We ran HSE06 + Boltzmann transport with a constant mean free path on Ta5Sb4 (I4/m) (r2SCAN structure) (remark: the same calculation in r2SCAN missed its lab check; a component's sign depends on the scattering that is assumed) and found that its weak-field ordinary Hall coefficient at 295 K with the magnetic field along the a axis is 0.659 ×10⁻¹⁰ m³/C, its low-field ordinary R_H (295 K, H ∥ c) is -16.1 ×10⁻¹⁰ m³/C and its ordinary Hall effect (OHE) coefficient averaged over orientations at 295 K (weak field, negative for electrons) is -4.93 ×10⁻¹⁰ m³/C.
We ran r²SCAN with spin–orbit coupling + Boltzmann transport with a constant mean free path on Sr₂Cu₂O₅ (Pbam, no. 55) (r²SCAN geometry, c < a < b setting) (remark: the same calculation in r2SCAN missed its lab check; it has a gap, or nearly one, in some functional, so may be no metal; the mean Hall coefficient's sign depends on the scattering that is assumed; so anisotropic that a polycrystal's value can lie far from the mean) and found that its weak-field ordinary Hall coefficient at 295 K with the magnetic field along the a axis is -14.6 ×10⁻¹⁰ m³/C, its normal Hall coefficient at 295 K (low field along b, negative for n-type conduction) is -6.10 ×10⁻¹⁰ m³/C, its low-field ordinary R_H (295 K, H ∥ c) is 52.3 ×10⁻¹⁰ m³/C and its ordinary Hall effect (OHE) coefficient averaged over orientations at 295 K (weak field, negative for electrons) is 10.5 ×10⁻¹⁰ m³/C.
We ran r²SCAN with spin–orbit coupling + Boltzmann transport with a constant relaxation time on YNiSn (Pnma, no. 62) (after r2SCAN structural relaxation, unit cell with b < a < c) (remark: the same calculation in r2SCAN missed its lab check on Hall coefficients for a constant mean free path; so anisotropic that a polycrystal's value can lie far from the mean) and found that its weak-field ordinary Hall coefficient at 295 K with the magnetic field along the a axis is 7.46 ×10⁻¹⁰ m³/C, its normal Hall coefficient at 295 K (low field along b, negative for n-type conduction) is -0.010 ×10⁻¹⁰ m³/C, its low-field ordinary R_H (295 K, H ∥ c) is 4.07 ×10⁻¹⁰ m³/C and its ordinary Hall effect (OHE) coefficient averaged over orientations at 295 K (weak field, negative for electrons) is 3.84 ×10⁻¹⁰ m³/C.
When Ti₂C (Fd3̄m, no. 227) (r2SCAN-optimized geometry) is calculated with LAK + Boltzmann transport with a constant mean free path (remark: the same calculation in r2SCAN missed its lab check), the low-field ordinary Hall constant at 295 K (positive if hole-like) is 5.08 ×10⁻¹⁰ m³/C.
When MoCoB (Pnma, no. 62) (after r2SCAN structural relaxation, unit cell with b < a < c) is calculated with LAK + Boltzmann transport with a constant mean free path (remark: the same calculation in r2SCAN missed its lab check), the weak-field ordinary Hall coefficient at 295 K with the magnetic field along the a axis is 6.29 ×10⁻¹⁰ m³/C, the normal Hall coefficient at 295 K (low field along b, negative for n-type conduction) is 5.74 ×10⁻¹⁰ m³/C, the low-field ordinary R_H (295 K, H ∥ c) is -5.38 ×10⁻¹⁰ m³/C and the ordinary Hall effect (OHE) coefficient averaged over orientations at 295 K (weak field, negative for electrons) is 2.21 ×10⁻¹⁰ m³/C.
When Cs₂Cu₅Se₄ (Cmcm, no. 63) (r²SCAN geometry, a < c < b setting) is calculated with PBEsol + Boltzmann transport with a constant relaxation time (remark: the same calculation in r2SCAN missed its lab check on Hall coefficients for a constant mean free path; a component's sign depends on the scattering that is assumed; so anisotropic that a polycrystal's value can lie far from the mean; numerically unsure, as it hardly conducts in one direction), the weak-field ordinary Hall coefficient at 295 K with the magnetic field along the a axis is 10.2 ×10⁻¹⁰ m³/C, the normal Hall coefficient at 295 K (low field along b, negative for n-type conduction) is 8.80 ×10⁻¹⁰ m³/C, the low-field ordinary R_H (295 K, H ∥ c) is -9.84 ×10⁻¹⁰ m³/C and the ordinary Hall effect (OHE) coefficient averaged over orientations at 295 K (weak field, negative for electrons) is 3.05 ×10⁻¹⁰ m³/C.
We ran LAK + Boltzmann transport with a constant relaxation time on LaAg2Si2 (I4/mmm) (r2SCAN structure) (remark: the same calculation in r2SCAN missed its lab check on Hall coefficients for a constant mean free path) and found that its weak-field ordinary Hall coefficient at 295 K with the magnetic field along the a axis is 2.26 ×10⁻¹⁰ m³/C, its low-field ordinary R_H (295 K, H ∥ c) is -0.158 ×10⁻¹⁰ m³/C and its ordinary Hall effect (OHE) coefficient averaged over orientations at 295 K (weak field, negative for electrons) is 1.45 ×10⁻¹⁰ m³/C.
When BaMgSi (P4/nmm, no. 129) (r2SCAN-optimized geometry) is calculated with PBEsol + Boltzmann transport with a constant relaxation time (remark: the same calculation in r2SCAN missed its lab check on Hall coefficients for a constant mean free path; the mean Hall coefficient's sign depends on the scattering that is assumed; so anisotropic that a polycrystal's value can lie far from the mean), the weak-field ordinary Hall coefficient at 295 K with the magnetic field along the a axis is -23.5 ×10⁻¹⁰ m³/C, the low-field ordinary R_H (295 K, H ∥ c) is 11.0 ×10⁻¹⁰ m³/C and the ordinary Hall effect (OHE) coefficient averaged over orientations at 295 K (weak field, negative for electrons) is -12.0 ×10⁻¹⁰ m³/C.
When SrPdIn₂ (Cmcm, no. 63) (r²SCAN geometry, a < c < b setting) is calculated with LAK + Boltzmann transport with a constant mean free path (remark: the same calculation in r2SCAN missed its lab check), the weak-field ordinary Hall coefficient at 295 K with the magnetic field along the a axis is -3.43 ×10⁻¹⁰ m³/C, the normal Hall coefficient at 295 K (low field along b, negative for n-type conduction) is 5.77 ×10⁻¹⁰ m³/C, the low-field ordinary R_H (295 K, H ∥ c) is 1.34 ×10⁻¹⁰ m³/C and the ordinary Hall effect (OHE) coefficient averaged over orientations at 295 K (weak field, negative for electrons) is 1.23 ×10⁻¹⁰ m³/C.
We ran r²SCAN with spin–orbit coupling + Boltzmann transport with a constant relaxation time on BaSn5 (P6/mmm) (r2SCAN structure) (remark: the same calculation in r2SCAN missed its lab check on Hall coefficients for a constant mean free path; so anisotropic that a polycrystal's value can lie far from the mean) and found that its weak-field ordinary Hall coefficient at 295 K with the magnetic field along the a axis is 2.83 ×10⁻¹⁰ m³/C, its low-field ordinary R_H (295 K, H ∥ c) is -0.757 ×10⁻¹⁰ m³/C and its ordinary Hall effect (OHE) coefficient averaged over orientations at 295 K (weak field, negative for electrons) is 1.64 ×10⁻¹⁰ m³/C.
We ran HSE06 + Boltzmann transport with a constant relaxation time on AuCu3-type YSn₃ (r2SCAN-optimized geometry) (remark: the same calculation in r2SCAN missed its lab check on Hall coefficients for a constant mean free path; the mean Hall coefficient's sign depends on the scattering that is assumed) and found that its low-field ordinary Hall constant at 295 K (positive if hole-like) is -0.221 ×10⁻¹⁰ m³/C.
We ran PBEsol + Boltzmann transport with a constant mean free path on L21 ScCu₂Ga (r2SCAN-optimized geometry) (remark: the same calculation in r2SCAN missed its lab check) and found that its low-field ordinary Hall constant at 295 K (positive if hole-like) is 2.56 ×10⁻¹⁰ m³/C.
When Nb₂B₃ (Cmcm, no. 63) (r²SCAN geometry, c < a < b setting) is calculated with r²SCAN with spin–orbit coupling + Boltzmann transport with a constant relaxation time (remark: the same calculation in r2SCAN missed its lab check on Hall coefficients for a constant mean free path), the weak-field ordinary Hall coefficient at 295 K with the magnetic field along the a axis is -1.09 ×10⁻¹⁰ m³/C, the normal Hall coefficient at 295 K (low field along b, negative for n-type conduction) is -0.671 ×10⁻¹⁰ m³/C, the low-field ordinary R_H (295 K, H ∥ c) is -2.42 ×10⁻¹⁰ m³/C and the ordinary Hall effect (OHE) coefficient averaged over orientations at 295 K (weak field, negative for electrons) is -1.39 ×10⁻¹⁰ m³/C.
When ZrRe2 (P63/mmc) (r2SCAN structure) is calculated with HSE06 + Boltzmann transport with a constant mean free path (remark: the same calculation in r2SCAN missed its lab check), the weak-field ordinary Hall coefficient at 295 K with the magnetic field along the a axis is -0.827 ×10⁻¹⁰ m³/C, the low-field ordinary R_H (295 K, H ∥ c) is 3.54 ×10⁻¹⁰ m³/C and the ordinary Hall effect (OHE) coefficient averaged over orientations at 295 K (weak field, negative for electrons) is 0.630 ×10⁻¹⁰ m³/C.
When Li₂BaSi (Pmmn, no. 59) (r²SCAN geometry, a < c < b setting) is calculated with LAK + Boltzmann transport with a constant relaxation time (remark: the same calculation in r2SCAN missed its lab check on Hall coefficients for a constant mean free path; its Fermi surface is small, so slight doping could change this greatly; the mean Hall coefficient's sign depends on the scattering that is assumed; so anisotropic that a polycrystal's value can lie far from the mean), the weak-field ordinary Hall coefficient at 295 K with the magnetic field along the a axis is -261 ×10⁻¹⁰ m³/C, the normal Hall coefficient at 295 K (low field along b, negative for n-type conduction) is -440 ×10⁻¹⁰ m³/C, the low-field ordinary R_H (295 K, H ∥ c) is 858 ×10⁻¹⁰ m³/C and the ordinary Hall effect (OHE) coefficient averaged over orientations at 295 K (weak field, negative for electrons) is 52.4 ×10⁻¹⁰ m³/C.
We ran HSE06 + Boltzmann transport with a constant mean free path on nisbite (NiSb₂) (r²SCAN geometry, c < a < b setting) (remark: the same calculation in r2SCAN missed its lab check; the mean Hall coefficient's sign depends on the scattering that is assumed) and found that its weak-field ordinary Hall coefficient at 295 K with the magnetic field along the a axis is -1.23 ×10⁻¹⁰ m³/C, its normal Hall coefficient at 295 K (low field along b, negative for n-type conduction) is 1.63 ×10⁻¹⁰ m³/C, its low-field ordinary R_H (295 K, H ∥ c) is -3.65 ×10⁻¹⁰ m³/C and its ordinary Hall effect (OHE) coefficient averaged over orientations at 295 K (weak field, negative for electrons) is -1.09 ×10⁻¹⁰ m³/C.
When BaGe (Cmcm, no. 63) (r²SCAN geometry, c < a < b setting) is calculated with r²SCAN + Boltzmann transport with a constant relaxation time (remark: this method missed its lab check on Hall coefficients for a constant mean free path; the mean Hall coefficient's sign depends on the scattering that is assumed; so anisotropic that a polycrystal's value can lie far from the mean), the weak-field ordinary Hall coefficient at 295 K with the magnetic field along the a axis is 5.79 ×10⁻¹⁰ m³/C, the normal Hall coefficient at 295 K (low field along b, negative for n-type conduction) is 36.3 ×10⁻¹⁰ m³/C, the low-field ordinary R_H (295 K, H ∥ c) is -23.8 ×10⁻¹⁰ m³/C and the ordinary Hall effect (OHE) coefficient averaged over orientations at 295 K (weak field, negative for electrons) is 6.09 ×10⁻¹⁰ m³/C.
When rock-salt LuTe (Fm-3m) (r2SCAN structure) is calculated with LAK + Boltzmann transport with a constant relaxation time (remark: the same calculation in r2SCAN missed its lab check on Hall coefficients for a constant mean free path; without dispersion, so weakly bound layers or chains may lie too far apart; the lattice has imaginary phonons at 295 K in one or more functionals), the low-field ordinary Hall constant at 295 K (positive if hole-like) is -2.44 ×10⁻¹⁰ m³/C.
We ran r²SCAN + Boltzmann transport with a constant relaxation time on Hf₂Ge (I4/mcm, no. 140) (r2SCAN-optimized geometry) (remark: this method missed its lab check on Hall coefficients for a constant mean free path; so anisotropic that a polycrystal's value can lie far from the mean) and found that its weak-field ordinary Hall coefficient at 295 K with the magnetic field along the a axis is 3.26 ×10⁻¹⁰ m³/C, its low-field ordinary R_H (295 K, H ∥ c) is 20.4 ×10⁻¹⁰ m³/C and its ordinary Hall effect (OHE) coefficient averaged over orientations at 295 K (weak field, negative for electrons) is 8.96 ×10⁻¹⁰ m³/C.
When tetragonal TiIr (r2SCAN-optimized geometry) is calculated with r²SCAN + Boltzmann transport with a constant relaxation time (remark: this method missed its lab check on Hall coefficients for a constant mean free path; the lattice has imaginary phonons at 295 K in one or more functionals; the mean Hall coefficient's sign depends on the scattering that is assumed), the weak-field ordinary Hall coefficient at 295 K with the magnetic field along the a axis is 0.759 ×10⁻¹⁰ m³/C, the low-field ordinary R_H (295 K, H ∥ c) is 0.789 ×10⁻¹⁰ m³/C and the ordinary Hall effect (OHE) coefficient averaged over orientations at 295 K (weak field, negative for electrons) is 0.769 ×10⁻¹⁰ m³/C.
When LaIrP (I41md) (r2SCAN structure) is calculated with HSE06 + Boltzmann transport with a constant relaxation time (remark: the same calculation in r2SCAN missed its lab check on Hall coefficients for a constant mean free path; a component's sign depends on the scattering that is assumed), the weak-field ordinary Hall coefficient at 295 K with the magnetic field along the a axis is 1.17 ×10⁻¹⁰ m³/C, the low-field ordinary R_H (295 K, H ∥ c) is -0.410 ×10⁻¹⁰ m³/C and the ordinary Hall effect (OHE) coefficient averaged over orientations at 295 K (weak field, negative for electrons) is 0.641 ×10⁻¹⁰ m³/C.
When cubic CsAuCl₃ (r2SCAN-optimized geometry) is calculated with PBEsol + Boltzmann transport with a constant mean free path (remark: the same calculation in r2SCAN missed its lab check; without dispersion, so weakly bound layers or chains may lie too far apart), the low-field ordinary Hall constant at 295 K (positive if hole-like) is 4.99 ×10⁻¹⁰ m³/C.
We ran RPBE + Boltzmann transport with electron-phonon scattering on MoPt2-type WPt₂ (c > b > a) (remark: the same calculation in r2SCAN missed its lab check on Hall coefficients for a constant mean free path; so anisotropic that a polycrystal's value can lie far from the mean) and found that its weak-field ordinary Hall coefficient at 295 K with the magnetic field along the a axis is 4.39 ×10⁻¹⁰ m³/C, its normal Hall coefficient at 295 K (low field along b, negative for n-type conduction) is 2.22 ×10⁻¹⁰ m³/C, its low-field ordinary R_H (295 K, H ∥ c) is 3.63 ×10⁻¹⁰ m³/C, its ordinary Hall effect (OHE) coefficient averaged over orientations at 295 K (weak field, negative for electrons) is 3.41 ×10⁻¹⁰ m³/C and its Hall mobility μ_H limited by electron-phonon scattering (T = 295 K, from orientationally averaged quantities) is 20 cm² V⁻¹ s⁻¹.
We ran PBEsol + Boltzmann transport with a constant mean free path on CaPdAl (Pbcm, no. 57) (r²SCAN geometry, c < a < b setting) (remark: the same calculation in r2SCAN missed its lab check; so anisotropic that a polycrystal's value can lie far from the mean) and found that its weak-field ordinary Hall coefficient at 295 K with the magnetic field along the a axis is 1.07 ×10⁻¹⁰ m³/C, its normal Hall coefficient at 295 K (low field along b, negative for n-type conduction) is -6.95 ×10⁻¹⁰ m³/C, its low-field ordinary R_H (295 K, H ∥ c) is -6.66 ×10⁻¹⁰ m³/C and its ordinary Hall effect (OHE) coefficient averaged over orientations at 295 K (weak field, negative for electrons) is -4.18 ×10⁻¹⁰ m³/C.